Formula	Symmetry	Case	Functional	Remark	Result
polar Pca2₁ phase of HfO2 with 3.12 cat.% Ba and compensating vacancies on 1.56% of O sites	-	Hf31BaO63 SQS (one configuration), (111) film strained biaxially by -2%, collective polarization reversal with role reversal of polar and spacer layers	DFT-LDA	the same calculation in r2SCAN+rVV10 missed its lab check; real films switch at far lower fields	intrinsic coercive field from the path's steepest slope (forward) 13.5 MV/cm; intrinsic coercive field from the path's steepest slope (backward) 7.8 MV/cm
cubic yttrium(III) oxide	Ia-3, no. 206	interstitial oxygen, charge -1, spin 1/2, about C1 symmetry, nucleus: Y with 7 O at 2.29 to 2.40 Å, 2.36 Å from the atom with the most spin	DD-PBE0 on HSE06 geometries	this charge is never the stable one; the isotropic part lacks core polarization	isotropic ⁸⁹Y hyperfine coupling a 3.03 MHz; axial ⁸⁹Y hyperfine coupling b (A∥ = a + 2b) -0.41 MHz
aqueous cleavage of the Hf-N bond of Hf(NH2)3-NHHf(NH2)3 (a cluster model of a nitrogen-rich nitride of Hf) by HF2⁻	-	microsolvated by 3 additional H2O, etchant at 1 M, associative route (new group binds the metal first), not the lowest identified	PBE0-D3(BJ)/SMD//B3LYP-D4	this method missed its lab check; the metal has fewer neighbors than in many solids, so may react far more easily than its film; the metal may hold too few waters; ωB97M-V's barriers on metals are below measured ones; forms with a further bridge, which can be much lower, were left out	Gibbs energy barrier at 25 °C (largest rise from the reactants or any minimum reached first) 48.7 kJ/mol
gaseous ZnF(acac)	-	name: (acetylacetonato)fluorozinc	PBE0-D3(BJ)//ωB97X-D3(BJ)	not checked against measurements	vertical ionization energy 9.23 eV; adiabatic ionization energy 8.79 eV; vertical electron affinity 0.27 eV; adiabatic electron affinity 0.59 eV; anion vertical detachment energy 0.89 eV
RuCl3 adspecies on the Al termination of RuAl(100)	-	-	optB88-vdW//rev-vdW-DF2	the same calculation in rev-vdW-DF2 missed its lab check; a bond is so stretched that an adsorbate may be little more than its pieces; some starts fell apart, so it may be short-lived	adsorption energy (negative if bound) -6.00 eV; formation energy (against Ru(s), HCl(g) and H2(g)) -3.55 eV
wurtzite CoO(0001) with 5.7 bridging OH per nm² (a model of cobalt's native oxide)	-	reaction Ru(EtCp)2 → C14H17Ru* + H* (by C-H scission; Ru(EtCp)2 = bis(ethylcyclopentadienyl)ruthenium) at a full inhibitor layer of acetic acid (bound by AcOH + OH* → C2H3O2* + H2O; 5.7 per nm²), 1.40 nm² cell, gas at 10 Pa	transition-state theory on optB88-vdW//r2SCAN+rVV10	not checked against measurements; a higher saddle may lie on the way; this method nearly closes the oxide's gap; with estimated vibrations	Arrhenius activation energy of the reaction from the adsorbed state (250 °C) 2.51 eV; log10 of the rate constant of the reaction from the adsorbed state in s⁻¹ (250 °C) -11.0; log10 of the reverse rate constant in s⁻¹ (250 °C) 11.7; log10 of the forward rate per site in s⁻¹, ignoring the reverse reaction (250 °C) -18.3
amorphous In-Ga-Zn oxide (In:Ga:Zn = 1:1:4)	-	O atom (bonded to 4 Zn; 3.08 Å from the defect) at interstitial H (charge +1; as a hydroxyl; nearest metals Zn at 2.3 Å, Ga at 2.4 Å, Ga at 2.7 Å, Zn at 2.8 Å and Zn at 3.2 Å)	DFT (r2SCAN)	not checked against measurements; a learned potential made the glass; includes a lasting rearrangement of the glass; without the cell's charged background, about 0.2 eV higher per unit of positive charge; with the core hole its sign may differ	initial-state O 1s binding-energy shift (relative to its element's mean in the defect-free film) -0.20 eV; initial-state O 1s binding-energy shift (relative to the same atom without the defect) -0.27 eV
one adsorbed Cu atom at an A-type step (square, {100}-like step face) on Cu(111)	-	-	transition-state theory on RPBE with r2SCAN+rVV10's prefactor	the same calculation in r2SCAN+rVV10 missed its lab check on barriers; only a scale, as the barrier is under 3 kT	rate per path of hopping on the terrace (25 °C) 2.2e+11 s⁻¹; rate per path of hopping on the terrace (100 °C) 3.4e+11 s⁻¹; rate per path of hopping on the terrace (250 °C) 5.7e+11 s⁻¹; rate per path of hopping on the terrace (400 °C) 7.5e+11 s⁻¹
AlN	P63mc	ordered alloy with Mg on 1 of 8 Al sites, wurtzite structure, neutral Al7MgN8 cell of symmetry P3m1, in shear on (10-10) along [-12-10], other stresses relaxed	HSE06 on r2SCAN geometries	on a coarse k-mesh that may miss the band edges	band gap (from the highest filled to the lowest empty level, so zero if the guest adds carriers, at r2SCAN's highest stress) 0.54 eV
PdLaAs	P6_3/mmc, no. 194	DFT-r2SCAN optimised crystal structure	LAK + Boltzmann transport with a constant mean free path	the same calculation in r2SCAN missed its lab check; its Fermi surface is small, so slight doping could change this greatly; the mean Hall coefficient's sign depends on the scattering that is assumed; so anisotropic that a polycrystal's value can lie far from the mean	ordinary weak-field Hall coefficient at 295 K (negative if electron-like) (field along a) 3.10 ×10⁻¹⁰ m³/C; ordinary weak-field Hall coefficient at 295 K (negative if electron-like) (field along c) -12.1 ×10⁻¹⁰ m³/C; ordinary weak-field Hall coefficient at 295 K (negative if electron-like) (averaged over directions) -1.97 ×10⁻¹⁰ m³/C
TiN(111), with a full layer of NH in the places of the next N	-	Cl atom (in ClMoO2; bonded to Mo; accepting 2 H bonds from N) of the adsorbed product of the step N-H* + MoO2Cl2 → N-MoO2Cl* + HCl, coverage 1.08 per nm²	RPBE ΔSCF on r2SCAN+rVV10 geometries	not checked against measurements; an idealized termination; the product may have lower forms	core-level Cl 2p3/2 binding-energy shift (relative to Cl bonded to Mo in gaseous MoO2Cl2, after adding the adsorbate-free surface's work function) -4.53 eV
a-InGaZnO4 at a low density of 5.53 g/cm³	-	O atom (bonded to 2 In and 1 Zn; 3.89 Å from the defect) at an O vacancy (charge +2; the missing O was bonded to 2 In and 1 Ga; nearest metals In at 2.2 Å, Ga at 2.3 Å, In at 2.4 Å, In at 3.3 Å and Ga at 3.6 Å)	DFT (r2SCAN)	such values missed their lab check; a learned potential made the glass; the sign means little, as η is near 1	quadrupole coupling C_Q of ¹⁷O 2.95 MHz; field-gradient asymmetry η 0.99
the gas-phase dissociation TiF3Cl → TiF3 + Cl	-	-	B2GP-PLYP-D3(BJ)//ωB97X-D3(BJ)	not checked against measurements	bond dissociation energy at 0 K 4.06 eV
the reaction Si2H6* → SiH3SiH2* + H* on Ir(111) precovered with 3.1 acac per nm²	-	1.61 nm² cell, acac: acetylacetonate	harmonic transition-state theory on RPBE//rev-vdW-DF2	the layer has a lower arrangement that the search missed; the barrier may be too high, as the path starts above the reactants' lowest state; the layer rearranges into a higher form than its reference, and a lower one may exist; the search may have missed a lower arrangement of the layer; the saddle is mainly another motion than the bond's breaking	log10 of the reaction probability per collision from the gas (300 °C, if the layer doesn't block it) -19.6
breaking of the silicon-silicon bond in Si(OH)3-SiH3 (a molecular model of silicon) by liquid water	-	associative reaction in pure water with 2 more waters included explicitly	ωB97M-V/SMD//B3LYP-D4	this method missed its lab check; a structure keeps a stray imaginary mode	electronic energy of the third intermediate relative to the separated reactants (with the bond broken and a new group on the center) 50.8 kJ/mol
Σ73 (981)[-111] symmetric tilt grain boundary in bcc Mo	-	-	DFT (r2SCAN)	-	shortest Mo-Mo distance 2.45 Å
Si3H8* + Br* -> SiH3SiH2SiH2* + HBr* step on the Si-terminated tetragonal WSi2(112) slab	-	-	harmonic transition-state theory on RPBE//rev-vdW-DF2	-	log10 of the forward rate constant in s⁻¹ (200 °C, per site at unit coverages) -3.7; log10 of the forward rate constant in s⁻¹ (300 °C, per site at unit coverages) -0.9; log10 of the forward rate constant in s⁻¹ (400 °C, per site at unit coverages) 1.0; log10 of the backward rate constant in s⁻¹ (300 °C, per site at unit coverages) 4.7
pristine Cu2O(111)	-	etch step HBr(g) → Br (on 1 Cu) + H (on 1 O) (HBr splitting its H-Br bond, starting over Cu and O), simulation cell of 1.24 nm²	r2SCAN+rVV10	the surface is metastable, as it has a lower form; charges from the smooth valence density	total Bader charge of the atoms that came from the gas (with the products adsorbed) 0.15 e
F-doped SnO2 (P42/mnm, 3.12% of O sites substituted, 1.7×10²¹ cm⁻³)	-	periodic charge-neutral doping, pristine r2SCAN lattice constants, SOC not included	HSE06 on r2SCAN geometries	this method missed its lab check	rise of the absorption edge (undoped host with as many electrons in rigid bands) 1.856 eV; optical effective mass (undoped host with as many electrons in rigid bands) 0.430 m_e; unscreened plasma energy (undoped host with as many electrons in rigid bands) 2.35 eV
amorphous In-Ga-Zn oxide (In:Ga:Zn = 5:1:3)	-	O atom (bonded to 3 In at 2.03 to 2.17 Å), defect-free, quenched sample 4	r2SCAN with semicore states	such values missed their lab check; a learned potential made the glass	quadrupole coupling C_Q of ¹⁷O 4.63 MHz
HfZrO4	Pc	F on O's site, polar orthorhombic phase, Hf and Zr in alternate (001) planes, charge +1, on the O site with 2 Hf at 2.04 to 2.13 Å and 1 Zr at 2.17 Å	DFT (r2SCAN)	such values missed their lab check, which had only other elements; the frozen core may make Hf's shifts 10 to 20% too large	initial-state Hf 4f binding-energy shift from the perfect crystal (one atom 2.1 Å from the defect's centre) 0.39 eV; initial-state Hf 4f binding-energy shift from the perfect crystal (one atom 2.3 Å from the defect's centre) 0.27 eV
zirconium mononitride (ZrN)	Fm-3m, no. 225	freestanding 0.4 nm (111) film, 3-layer slab, Zr-terminated on both sides	RPBE on rescaled r2SCAN geometries	this method missed its lab check on elements' work functions	work function 4.21 eV
beta-trisilicon tetranitride	P6_3/m, no. 176	antisite nitrogen on the silicon sublattice, net magnetization 0 μB (q = -1), 1 μB (q = -2)	DD-r2SCAN	-	transition level above valence band (-1/-2) 3.37 eV; transition level below conduction band (-1/-2) 3.59 eV
indium(III) arsenide (InAs)	-	indium-site vanadium	hybrid DFT (HSE06)	-	distance from the V atom to its nearest neighbour, As (charge 0) 2.51 Å; displacement of the V atom from the lattice site (charge 0) 0.08 Å
tausonite (strontium titanium oxide)	-	strontium-site carbon, dopant-favourable growth limit, (Δμ_C, Δμ_Sr) = (0, -4.75) eV with respect to the elements	r2SCAN with HSE06 band edges	not checked against measurements	formation energy with Fermi level at valence band top (charge +2) -2.37 eV; formation energy with Fermi level at valence band top (charge 0) 4.05 eV; formation energy with Fermi level in mid gap 0.96 eV
the aqueous cleavage of the Si-N bond of Si(NH2)2(OH)-NHSiH3 (a cluster model of silicon nitride) by HF2⁻	-	3 further explicit waters, etchant at 1 mol/L, associative path	LC-ωPBE-D3(BJ)/SMD//B3LYP-D4	this method missed its lab check; probably overstates the barrier, as another protonated group would leave first; ωB97M-V's Si-N barriers are far below those from measured etch rates	Gibbs energy barrier at 25 °C (largest rise from the reactants or any minimum reached first) 79.5 kJ/mol; log10 of the Eyring rate per bond in s⁻¹ (25 °C, 1 mol/L of etchant) -1.1
gas-phase reaction GaCl2(NEt2) → GaCl2(NHEt) + C2H4	-	-	transition-state theory on ωB97M-V//PBE0-D3(BJ)	not checked against measurements	log10 of the high-pressure rate constant in s⁻¹ (200 °C) -20.5; log10 of the high-pressure rate constant in s⁻¹ (300 °C) -14.5; log10 of the high-pressure rate constant in s⁻¹ (400 °C) -10.3
aqueous cleavage of the Si-N bond of Si(OH)3-NHSiH3 (a cluster model of silicon nitride) by H2O2 (keeping its O-O bond)	-	with 3 extra explicit water molecules and 1 M etchant, via an associative route	ωB97M-V/C-PCM//B3LYP-D4	this method missed its lab check; in ωB97M-V/SMD it lies below a neighboring minimum, so is no barrier from that side	Gibbs energy of the first transition state relative to the separated reactants (Si-O forms and H transfer, 25 °C) 92.1 kJ/mol; Gibbs energy of the second transition state relative to the separated reactants (H transfer, 25 °C) 85.3 kJ/mol
an isolated pair of neutral Tl and Bi atoms	-	lowest electronic state found, relative to the separate atoms	scalar-relativistic LDA	not checked against measurements	interaction energy (1 Å apart) 436.0 eV; interaction energy (1.1 Å apart) 277.6 eV
amorphous In-Ga-Zn oxide (In:Ga:Zn = 4:1:1)	-	In atom (bonded to 6 O; 2.48 Å from the defect) at interstitial H (charge -1; as H on metal; nearest metals Zn at 1.7 Å, In at 2.3 Å, In at 2.4 Å, In at 2.5 Å and In at 3.0 Å)	DFT (r2SCAN)	such values missed their lab check, which had only other elements; a learned potential made the glass; usually not the lowest form at this charge; includes a lasting rearrangement of the glass	quadrupole coupling C_Q of ¹¹⁵In 195 MHz; field-gradient asymmetry η 0.52
Cl diffusion along the coincidence interface of Mo(110) with Ti-terminated TiN(111)	-	14:13 lattice match, 0.8° rotation, strains of 0.2% and -2.7% in TiN	RPBE	the same calculation in r2SCAN missed its lab check; an idealized interface	activation energy including any defect formation (along [-111]) 2.56 eV; activation energy including any defect formation (along [1-12]) 2.56 eV; activation energy in the easiest direction minus the bulk's -0.43 eV; activation energy in the easiest direction minus the bulk's, plus the segregation energy -1.81 eV
CH3OH(ads) → CH3O(ads) + H(ads) on the Rh(111) surface	-	-	harmonic transition-state theory on r2SCAN+rVV10//rev-vdW-DF2	the same calculation in rev-vdW-DF2 missed its lab check on barriers; the slab's lower magnetic state isn't used	log10 of the forward rate constant in s⁻¹ (200 °C) 5.6; log10 of the forward rate constant in s⁻¹ (300 °C) 6.8; log10 of the forward rate constant in s⁻¹ (400 °C) 7.7; log10 of the backward rate constant in s⁻¹ (300 °C, per site at unit coverages) 3.9; log10 of the reaction probability per collision from the gas (300 °C) -2.4